GeN2Sn [P6_3/mmc]; DFT (r2SCAN); ΔHf: 0.39 eV per atom
MgPbSe2 [P-3m1]; hybrid DFT (HSE06); calculated band-gap energy: 1.08 eV